{"formula": "MoZn2O4", "sg": "P4122", "xc": "r2SCAN", "shear modulus [GPa]": 69, "Young's modulus [GPa]": 184}
{"formula": "InAuZn2S4", "sg": "R-3m", "xc": "r2SCAN", "shear modulus [GPa]": 25, "Young's modulus [GPa]": 67}
{"formula": "GaCo2Ge", "sg": "Fm-3m", "xc": "r2SCAN", "shear modulus [GPa]": 56, "Young's modulus [GPa]": 152}
{"formula": "GeSb3Te6", "sg": "R-3m", "xc": "r2SCAN+rVV10", "shear modulus [GPa]": 14, "Young's modulus [GPa]": 37}
{"formula": "Ba2PdGe", "sg": "P21/m", "xc": "r2SCAN", "shear modulus [GPa]": 11, "Young's modulus [GPa]": 29}
{"formula": "BiCa2I", "sg": "C2/c", "xc": "r2SCAN+rVV10", "shear modulus [GPa]": 18, "Young's modulus [GPa]": 45}
{"formula": "NbIrBa2O6", "sg": "Fm-3m", "xc": "r2SCAN", "shear modulus [GPa]": 93, "Young's modulus [GPa]": 239}
{"formula": "KHf6N8", "sg": "P-3m1", "xc": "r2SCAN+rVV10", "shear modulus [GPa]": 51, "Young's modulus [GPa]": 133}
{"formula": "Cu2PdLa4Si3HCl", "sg": "R3m", "xc": "PBEsol", "shear modulus [GPa]": 42, "Young's modulus [GPa]": 106}
{"formula": "AlSnTaO6", "sg": "P42nm", "xc": "r2SCAN", "shear modulus [GPa]": 122, "Young's modulus [GPa]": 311}
{"formula": "AlAg2Te3", "sg": "Cc", "xc": "r2SCAN", "shear modulus [GPa]": 9, "Young's modulus [GPa]": 25}
{"formula": "Ta14AuS2", "sg": "R-3", "xc": "r2SCAN", "shear modulus [GPa]": 96, "Young's modulus [GPa]": 251}
{"formula": "Sc2Ti11Mo8Pt3B24", "sg": "Pmmm", "xc": "r2SCAN", "shear modulus [GPa]": 175, "Young's modulus [GPa]": 425}
{"formula": "InZn7Mg2SbTeO16", "sg": "C2221", "xc": "r2SCAN", "shear modulus [GPa]": 64, "Young's modulus [GPa]": 168}
{"formula": "Al2CuPt", "sg": "Fm-3m", "xc": "PBEsol", "shear modulus [GPa]": 38, "Young's modulus [GPa]": 106}
{"formula": "Ru2TbP2", "sg": "I4/mmm", "xc": "r2SCAN", "shear modulus [GPa]": 108, "Young's modulus [GPa]": 269}
{"formula": "Zn2CaBa2", "sg": "I4/mmm", "xc": "r2SCAN", "shear modulus [GPa]": 11, "Young's modulus [GPa]": 27}
{"formula": "Al2IrLi", "sg": "Fm-3m", "xc": "r2SCAN+rVV10", "shear modulus [GPa]": 70, "Young's modulus [GPa]": 181}
{"formula": "NbRuO4", "sg": "I41md", "xc": "r2SCAN", "shear modulus [GPa]": 100, "Young's modulus [GPa]": 265}
{"formula": "SnHfN2", "sg": "R3m", "xc": "r2SCAN", "shear modulus [GPa]": 28, "Young's modulus [GPa]": 72}
{"formula": "Pb2AcBr2F5", "sg": "C2/m", "xc": "r2SCAN+rVV10", "shear modulus [GPa]": 23, "Young's modulus [GPa]": 60}
{"formula": "InCd6Hg4AgTe6Se6", "sg": "P1", "case": "spin polarization neglected", "xc": "r2SCAN+rVV10", "shear modulus [GPa]": 13.3, "Young's modulus [GPa]": 36.5}
{"formula": "Ba3Ga4O14As2", "sg": "P321", "xc": "r2SCAN", "shear modulus [GPa]": 28, "Young's modulus [GPa]": 77}
{"formula": "HfV2N3", "sg": "P2/c", "xc": "r2SCAN", "shear modulus [GPa]": 170, "Young's modulus [GPa]": 410}